r²SCAN predicts that interstitial C in Ca2GdO3 (P-3m1) has an effective volume of one added carbon atom of 16.6 Å^3 and a C-induced change in net cell magnetic moment (one atom added) of 1.57 μB.

r²SCAN gives an interstitial C atom (C_i) in Sr2AuGe2 (C2/m, monoclinic) an effective volume of one added carbon atom of 20.2 Å^3 and a C-induced change in net cell magnetic moment (one atom added) of 0.00 μB.

r²SCAN gives an interstitial C atom (C_i) in titanium orthosilicate (F-43m, cubic) an effective volume of one added carbon atom of -14.6 Å^3 and a C-induced change in net cell magnetic moment (one atom added) of 0.00 μB.

r²SCAN predicts that interstitial C in Co2MnSn (Fm-3m) has an effective volume of one added carbon atom of 12.2 Å^3 and a C-induced change in net cell magnetic moment (one atom added) of 0.71 μB.